dissociation of adsorbed SiClN(CH3)2 into adsorbed SiN(CH3)2 and an adsorbed Cl atom on Si-terminated MnP-type RhSi(011) (axes b < a < c); rev-vdW-DF2 (remark: this method missed its lab check; no saddle, as the path falls straight to the products); activation energy along the proposed path, from the adsorbed reactant: 0.40 eV
(101)-oriented α-cristobalite SiO2 with 4.9 single surface silanol groups per square nanometer, etch step (*NH)2(*O)SiF + HF(g) → (*NH)2SiF2 + *OH (HF breaking the Si-O back bond; NH in place of two of the site's O neighbours), 1.63 nm² cell; r²SCAN+rVV10 (remark: not checked against measurements); initial-state adsorption energy Ead (negative for binding): -0.69 eV; energy of reaction (infinitely separated reactants to product): -0.17 eV; relative energy of the product at the best site found (separated reactants as zero): -0.24 eV
bare amorphous InGaZnO4, intact adsorbed HCOOH, coverage 0.86 per nm²; r²SCAN on r²SCAN+rVV10 geometries (remark: one small patch, and a learned potential made the glass; at best metastable, as a reacted form is lower); vacuum level (VL) shift due to the adsorbate, referenced to the adsorbate-free surface: -0.47 eV
initially bare Ru(0001), after adsorbing 15.9 N per nm², removal of one surface atom as Ru(g), 0.76 nm² cell; rev-vdW-DF2//r²SCAN+rVV10 (remark: not checked against measurements; a rebuilt layer, which a real surface needn't reach; an upper bound); lowest removal energy found among the sites, with any ligands supplied by the surface: 8.24 eV
Al(CH3CH(CH2)CH3)2(iPr-amd) adsorbed on Al/Co-terminated CoAl(110), iPr-amd: N,N'-diisopropylacetamidinate; optB88-vdW//rev-vdW-DF2 (remark: the same calculation in rev-vdW-DF2 missed its lab check on binding energies); ΔG of adsorption at 200 °C and a pressure of 10 Pa, harmonic adsorbate model: 0.27 eV; ΔG of adsorption at 300 °C and a pressure of 10 Pa, harmonic adsorbate model: 0.63 eV; ΔG of adsorption at 400 °C and a pressure of 10 Pa, harmonic adsorbate model: 1.00 eV
nitrogen substituting for oxygen in amorphous indium gallium zinc oxide (In:Ga:Zn = 2:2:1), at an O site originally bonded to Ga at 1.86 Å, Ga at 1.92 Å, In at 2.17 Å; DD-PBE0 (remark: a learned potential made the glass; not checked against measurements, and a related check on crystals missed; a single hole may be bound too weakly; one site in one model); (+1/0) level's depth below the conduction band minimum: 1.66 eV; (0/−1) level's depth below the conduction band minimum: 1.41 eV; (+1/0) level relative to the valence band maximum: 1.79 eV; (0/−1) level relative to the valence band maximum: 2.04 eV
scission of surface-bound CH3CH2C(O)CCHCCHCH into surface-bound CH3CH2C(O)CCHC and C2H2 on Mo(110); harmonic transition-state theory on optB88-vdW//rev-vdW-DF2 (remark: the same calculation in rev-vdW-DF2 missed its lab check on barriers; the barrier may be too low, as DFT didn't follow the whole path); 200 °C forward rate constant, log10(k/s⁻¹): 6.8; 300 °C forward rate constant, log10(k/s⁻¹): 7.9; 400 °C forward rate constant, log10(k/s⁻¹): 8.7; log10 of the reverse reaction rate per site in s⁻¹ at unit coverages and 300 °C: 2.3
gas-phase oxidative addition Ru(PhEt) + CH3OH → RuH(CH3O)(PhEt), PhEt: ethylbenzene; transition-state theory with Eckart tunneling on PW6B95-D3(BJ)//ωB97X-D3(BJ) (ωB97X-V for some structures) (remark: the same calculation in ωB97M-V missed its lab check on rates; needs a change of spin, so may be far slower; may be far slower at low pressure); log10 of the singlet-channel high-pressure limiting rate coefficient in cm³ molecule⁻¹ s⁻¹ at 100 °C: -15.6; log10 of the singlet-channel high-pressure limiting rate coefficient in cm³ molecule⁻¹ s⁻¹ at 200 °C: -15.6; log10 of the singlet-channel high-pressure limiting rate coefficient in cm³ molecule⁻¹ s⁻¹ at 300 °C: -15.6; log10 of the singlet-channel high-pressure limiting rate coefficient in cm³ molecule⁻¹ s⁻¹ at 400 °C: -15.5
H atom transfer from adsorbed SiHBr3 to the Si-terminated NbSi2(10-12) surface, leaving SiBr3*; harmonic transition-state theory on r²SCAN+rVV10//rev-vdW-DF2 (remark: the same calculation in rev-vdW-DF2 missed its lab check on barriers; no saddle was found on the path); 200 °C forward rate constant, log10(k/s⁻¹): 13.0; 300 °C forward rate constant, log10(k/s⁻¹): 13.1; 400 °C forward rate constant, log10(k/s⁻¹): 13.1; log10 of the reverse reaction rate per site in s⁻¹ at unit coverages and 300 °C: 3.2; log10 of the reactive uptake coefficient per gas-surface collision at T = 300 °C: -0.2
NH2/a-HfO2 with 6.7 surface OH groups per nm², coverage 0.84 per nm², intact; ωB97M-V//r²SCAN+rVV10 (remark: not checked against measurements; one small patch, and a learned potential made the glass; at best metastable, as a reacted form is lower in r2SCAN+rVV10); adsorption energy, negative when adsorption is favourable: -0.91 eV
aqueous SiH(NH2)2-NHSiH3 + OH⁻ reaction (Si–N cleavage, cluster model of hydrogen-rich nitride or polysilazane), 3 further explicit waters, etchant at 1 mol/L, associative path; DLPNO-CCSD(T)/CBS//B3LYP-D4 plus ωB97M-V/SMD solvation (remark: this method missed its lab check; ωB97M-V's Si-N barriers are far below those from measured etch rates); Gibbs free energy barrier at 25 °C (largest rise from the reactants or any preceding minimum): 58.9 kJ/mol; log10(k_Eyring/s⁻¹) per bond at 25 °C with 1 mol/L etchant: 2.5
diamond cubic Si in Fd-3m, Ni on Si's site, charge -1, spin 1/2, about Cs symmetry, nucleus: Si with 1 Ni at 2.24 Å and 3 Si at 2.30 to 2.38 Å, 2.24 Å from the atom with the most spin; DD-PBE0 on HSE06 geometries (remark: not the lowest state that a search found; the ground state is unsure); ∫(ρ↑ − ρ↓) dV over the atom's Voronoi cell: 0.013 electrons
NbAs in I41md, unsupported nanowire of diameter 0.44 nm with its axis along [100], made, 3 atoms per repeat, as NbAs2; r²SCAN (remark: not checked against measurements; magnetic here, unlike the bulk, perhaps spuriously); energy per atom relative to the bulk crystal at 0 K (excess atoms referenced to gray arsenic): 1.390 eV per atom; nominal-area surface energy γ (0 K, excess atoms at the chemical potential of bulk gray As): 1.39 J m-2
HfCl4 adsorbate on TiN(111) with a mixed O/O-H termination (2:1) that completely fills the next-layer N sites, coverage 1.08 per nm², intact; rev-vdW-DF2 (remark: an idealized termination); closest bonding distance of adsorbate Hf to surface O: 2.03 Å
phosphosilicate glass with one P to eight Si (modelled as Si32P4O74), one HCl molecule, at one cell's bottleneck, in a ring of 8 Si and 8 O atoms, centred 2.17 Å from the nearest atom of the undisturbed glass, closest contact H to O 2.29 Å; r²SCAN on r²SCAN+rVV10 geometries (remark: not checked against measurements; the glass is a bond-switching model; for the intact gas, which may also react with the glass); overall permeation barrier along the optimal minimum-energy path (MEP) through the glass, referenced to the isolated gas species: 1.39 eV; activation energy for diffusion, from the most stable site to the top of the easiest path through the glass: 1.59 eV
gaseous NiOF, name: fluorooxonickel; binary-encounter-Bethe (BEB) theory on Hartree-Fock orbitals with an ωB97M-V threshold (remark: not checked against measurements; its ionization threshold is unsure; Hartree-Fock's electronic state may differ from DFT's); total electron-impact ionization cross section Q_ion(100 eV): 4.83 Å²; total electron-impact ionization cross section Q_ion(200 eV): 4.62 Å²; total electron-impact ionization cross section Q_ion(500 eV): 3.24 Å²; total electron-impact ionization cross section Q_ion(1000 eV): 2.13 Å²